DFT results

| crystal | method | remark | energy of the interstitial C above the most stable state of C there [eV] |
|---|---|---|---|
| C diffusion along the Σ9 (111)/(-1-15)[1-10] asymmetric tilt grain boundary in fcc Cu | r²SCAN | this method missed its lab check; metastable, as the host can rebuild around the defect | 0.00 |